First-principles data

Q: What does r2SCAN meta-GGA give for an In atom (bonded to 5 O; 2.86 Å from the defect) at interstitial H (charge -1; as H on metal; nearest metals Zn at 1.6 Å, Zn at 1.7 Å, Ga at 2.7 Å, In at 2.9 Å and In at 3.3 Å) in amorphous InGaZnO4 cooled from the melt at 3 K/ps (remark: such values missed their lab check, which had only other elements; a learned potential made the glass; usually not the lowest form at this charge)?
A: The quadrupole coupling C_Q of ¹¹⁵In is 305 MHz and the field-gradient asymmetry η is 0.76.